DFT results

Calculations on Pt(MeCp)Me3 adsorbed on GaN(0001), with OH on three in four of the top Ga atoms and H2O on the rest (molecular adsorption, coverage 0.95 nm⁻²) with ωB97M-V//r²SCAN+rVV10 (remark: not checked against measurements; the slab has an unscreened polarization field; the surface is metastable, as it has a lower form) yield an adsorption energy (negative if bound) of -0.71 eV.
Calculations on Rh(acac)(CO)2 adsorbed on Rh(111) precovered with 5.1 C2H5 per nm² (1.57 nm² cell, acac: acetylacetonate) with RPBE//rev-vdW-DF2 (remark: the same calculation in rev-vdW-DF2 missed its lab check on clean surfaces) yield an adsorption energy (negative if bound) of 1.46 eV and a change in adsorption energy from the clean surface (positive if weaker) of 2.14 eV.
With rev-vdW-DF2, we obtain for adsorbed SiH3CH3 on the Si-terminated (111) surface of C54-phase TiSi2 at a CH3 precoverage of 10.3 nm⁻² (1.36 nm² of surface per periodic cell) (remark: this method missed its lab check on clean surfaces; the surface itself rearranges; the layer rearranges into a lower form than its reference; the layer has a lower arrangement that the search missed; may include a further rebuilding of the surface) an adsorption energy (negative if bound) of -0.25 eV.
With rev-vdW-DF2, we obtain for AlCl3 on the (001) face of Al/Cu-terminated η2-CuAl in the b < c < a setting (remark: this method missed its lab check) an adsorption energy (negative if bound) of -2.21 eV and a formation energy (against Al(s), HCl(g) and H2(g)) of -5.22 eV.
Calculations on SiMe4 adsorbed on bare bixbyite In2O3(111) (molecular adsorption, coverage 0.56 nm⁻²) with HSE06-D3//r²SCAN+rVV10 (remark: not checked against measurements) yield an adsorption energy (negative if bound) of -0.81 eV.
Calculations on SiH4 on TaSi2(10-12) with Si termination and an F precoverage of 15.7 per nm² (1.53 nm² of surface per periodic cell) with r²SCAN+rVV10//rev-vdW-DF2 (remark: the same calculation in rev-vdW-DF2 missed its lab check on clean surfaces; the surface itself rearranges; the layer rearranges into a lower form than its reference; an adsorbed state may be short-lived; it may split as it lands; the layer has a lower arrangement that the search missed; the search may have missed a lower arrangement of the layer; may include a further rebuilding of the surface) yield an adsorption energy (negative if bound) of -0.29 eV.
With RPBE//rev-vdW-DF2, we obtain for SiH4 on silicon-terminated tetragonal MoSi2(112) with a pre-existing CO coverage of 9.7 per nm² (1.24 nm² of surface per periodic cell) (remark: the same calculation in rev-vdW-DF2 missed its lab check on clean surfaces; the surface itself rearranges; an adsorbed state may be short-lived; the layer has a lower arrangement that the search missed; may include a further rebuilding of the surface) an adsorption energy (negative if bound) of 0.30 eV and a change in adsorption energy from the clean surface (positive if weaker) of 0.19 eV.
With rev-vdW-DF2, we obtain for SiH3Cl adsorbed on Ru/Si-terminated CsCl-type RuSi(110) precovered with 3.1 PF3 per nm² (0.97 nm² of surface per periodic cell) (remark: this method missed its lab check on clean surfaces; it may split as it lands) an adsorption energy (negative if bound) of -1.33 eV.
Calculations on Ir(hfac)(CO)2 adsorbed on Ir(211) precovered with 5.5 CH3 per nm² (1.82 nm² cell, hfac: hexafluoroacetylacetonate) with RPBE//rev-vdW-DF2 (remark: the same calculation in rev-vdW-DF2 missed its lab check on clean surfaces) yield an adsorption energy (negative if bound) of 0.94 eV.
Calculations on HCl(ads) on O-precovered Ru(0001) with an O areal density of 9.8 × 10^14 cm⁻² (1.02 nm² of surface per periodic cell) with RPBE//rev-vdW-DF2 (remark: the same calculation in rev-vdW-DF2 missed its lab check on clean surfaces) yield an adsorption energy (negative if bound) of 0.02 eV.
Calculations on ZrCl4 on clean α-Al2O3(1-102) (molecular adsorption, coverage 0.82 nm⁻²) with rev-vdW-DF2//r²SCAN+rVV10 (remark: not checked against measurements) yield an adsorption energy (negative if bound) of -3.21 eV.
Calculations on Si2H6 adsorbed on Co/Si-terminated CoSi(100) precovered with 1.9 ethylcyclopentadienyl groups per square nanometre (1.56 nm² of surface per periodic cell) with optB88-vdW//rev-vdW-DF2 (remark: the same calculation in rev-vdW-DF2 missed its lab check on clean surfaces; it may split as it lands) yield an adsorption energy (negative if bound) of -2.25 eV.
With optB88-vdW//rev-vdW-DF2, we obtain for Al(CH3)3 on N(CH3)2-covered, Al-terminated Al3Ti(110) (N(CH3)2 coverage 3.6 nm⁻²) (1.4 nm² of surface per periodic cell) (remark: the same calculation in rev-vdW-DF2 missed its lab check on clean surfaces; an adsorbed state may be short-lived; it may split as it lands) an adsorption energy (negative if bound) of -0.68 eV.
Calculations on SiHMe3 adsorbed on bare β-Si3N4(0001) (molecular adsorption, coverage 0.67 nm⁻²) with rev-vdW-DF2//r²SCAN+rVV10 (remark: not checked against measurements; the surface is metastable, as it has a lower form; at best metastable, as a reacted form is lower in r2SCAN+rVV10) yield an adsorption energy (negative if bound) of -1.37 eV.
With HSE06-D3//r²SCAN+rVV10, we obtain for aniline adsorbed on hydroxylated monoclinic ZrO2(-111), with 2.3 terminal OH, 2.3 bridging OH and 2.3 H2O per nm² (molecular adsorption, coverage 0.75 nm⁻²) (remark: not checked against measurements) an adsorption energy (negative if bound) of -1.41 eV.
With rev-vdW-DF2, we obtain for Si2H6 adsorbed on Si-terminated IrSi(011) (axes b < a < c) precovered with 4.4 PF3 per nm² (1.57 nm² of surface per periodic cell) (remark: this method missed its lab check on clean surfaces) an adsorption energy (negative if bound) of -0.33 eV.